Simulation summary

## InGaZnO4 (P2/m), oxygen–zinc divacancy (V_O–V_Zn), with its cations ordered, on the O site with 2 Ga + 2 Zn neighbours at a mean 1.99 Å, net spin 0 μB at charge +2 and 1 μB at charge +1, in a metastable form at charge +2
DD-r2SCAN results
remark: may be a broken-symmetry spin state; one charge is never the lowest (negative U); such values missed their lab check
ΔE_rel at q = +2, initial geometry q = +1: 1.19 eV
ΔE_rel at q = +1, initial geometry q = +2: 1.26 eV

## β-Ga2O3 (C2/m), Na at the Ga position, charge -1, spin 1/2, on the Ga site with 6 O at a mean 2.00 Å, about C1 symmetry, nucleus: O with 2 Ga at 1.77 to 1.78 Å and 1 Na at 2.11 Å, 3.18 Å from the atom with the most spin
DD-PBE0 on HSE06 geometries results
remark: the sign means little, as η is near 1
¹⁷O quadrupole coupling constant: -5.22 MHz

## dipolar dissociation (DD) channel e⁻ + MoO(OH)2 → O⁻ + [Mo(OH)2]⁺ + e⁻ (gas phase)
r2SCAN-D4//ωB97X-D3(BJ) results
remark: not checked against measurements; a ground state's spin is unsure
thermochemical threshold E_th(0 K): 12.36 eV

## TiSi2 (Fddd), 0.2 at.% excess Ti, with a the shortest axis and c the longest
RPBE + dilute-defect thermodynamics results
remark: the same calculation in r2SCAN missed its lab check on diffusion in compounds
effective diffusion activation energy along [100] at 300 °C, Si vacancy mechanism, sum of formation and migration energies: 1.99 eV
effective diffusion activation energy along [100] at 300 °C, Ti vacancy mechanism, sum of formation and migration energies: 7.41 eV
effective activation energy for Si interstitial-mediated diffusion along the a axis at 300 °C (formation + migration): 3.14 eV
effective activation energy for Ti interstitial-mediated diffusion along the a axis at 300 °C (formation + migration): 3.12 eV